Calculated properties

When Ra2US4 [Pbam] is calculated with r2SCAN+rVV10, the c-axis hole mass m_h,c is 1.1 m₀ and the effective hole mass parallel to a is 35 m₀.
When Mg30MnSnO32 [P4/mmm] is calculated with r2SCAN+U, the ab-plane hole mass is 21 m₀ and the c-axis hole mass m_h,c is 0.79 m₀.